Computed values

[DFT-HSE06] baddeleyite-type HfO2, C interstitial, charge +3, spin 1/2, about C1 symmetry, nucleus: O with 1 C at 1.39 Å and 3 Hf at 2.24 to 2.30 Å, 1.39 Å from the atom with the most spin (remark: this charge is never the stable one): isotropic hyperfine interaction with the oxygen-17 nucleus = -23.1 MHz, anisotropic ¹⁷O hyperfine coupling constant b (A∥ = a + 2b) = -13.5 MHz, ¹⁷O nuclear quadrupole coupling e²Qq/h = -7.53 MHz, electric field gradient asymmetry parameter = 0.18, spin density integrated over the atom's Voronoi cell = 0.072 electrons, s-projected spin magnetization within the atom's PAW sphere = 0.003 electrons
[scalar-relativistic r²SCAN] isolated neutral V–V diatomic system, lowest state found, V(r)/(Z_1Z_2e²/4πε_0r) (remark: not checked against measurements; r2SCAN's free V atom has a configuration that isn't the lowest in CCSD(T)): screening function at an interatomic distance of 0.8 Å = 0.0163, screening function at an interatomic distance of 0.9 Å = 0.0104, screening function at an interatomic distance of 1 Å = 0.00663, screening function at an interatomic distance of 1.1 Å = 0.00404, screening function at an interatomic distance of 1.2 Å = 0.00226, screening function at an interatomic distance of 1.3 Å = 0.00106